DFT results

When RuSi (Pm-3m) (under a constant hydrostatic pressure of 8 GPa, in shear on (110) along [001], other stresses relaxed, stress and strain counted from the hydrostatic state) is calculated with r²SCAN, the normal strain ε_n across the shear plane at γ = 1.4% is 0.0 %, the normal strain ε_n across the shear plane at γ = 3.5% is 0.0 %, the normal strain ε_n across the shear plane at γ = 7% is 0.4 % and the normal strain ε_n across the shear plane at γ = 10.5% is 1.0 %. When HfC (#225) (pure shear stress on the (111) plane in the [11-2] direction) is calculated with r²SCAN (remark: past the first instability in r2SCAN), the normal strain ε_n across the shear plane at γ = 21% is 3.3 %, the normal strain ε_n across the shear plane at γ = 24.5% is 4.4 %, the normal strain ε_n across the shear plane at γ = 28% is 5.6 %, the normal strain ε_n across the shear plane at γ = 31.5% is 7.0 %, the normal strain ε_n across the shear plane at γ = 35% is 8.5 % and the normal strain ε_n across the shear plane at γ = 38.5% is 10.2 %. When Nb (#229) (pure shear stress on the (110) plane in the [1-10] direction) is calculated with r²SCAN, the normal strain ε_n across the shear plane at γ = 1.4% is 0.0 % and the normal strain ε_n across the shear plane at γ = 3.5% is 0.4 %. We ran r²SCAN on ordered As-for-Ge substitution (1 per 16 Ge sites) in Ge (#227) (charge-neutral Ge15As cell with F-43m symmetry, sheared on the (111) plane in the [11-2] direction, remaining stresses relaxed to zero) and found that its normal strain ε_n across the shear plane at γ = 1.4% is 0.1 %, its normal strain ε_n across the shear plane at γ = 3.5% is 0.3 %, its normal strain ε_n across the shear plane at γ = 7% is 0.6 %, its normal strain ε_n across the shear plane at γ = 10.5% is 0.7 %, its normal strain ε_n across the shear plane at γ = 14% is 0.8 % and its normal strain ε_n across the shear plane at γ = 17.5% is 0.9 %. We ran r²SCAN on BAs (#216) (pure shear stress on the (001) plane in the [110] direction) and found that its normal strain ε_n across the shear plane at γ = 1.4% is 0.0 %, its normal strain ε_n across the shear plane at γ = 3.5% is 0.1 %, its normal strain ε_n across the shear plane at γ = 7% is 0.4 %, its normal strain ε_n across the shear plane at γ = 10.5% is 1.0 %, its normal strain ε_n across the shear plane at γ = 14% is 1.7 % and its normal strain ε_n across the shear plane at γ = 17.5% is 2.6 %.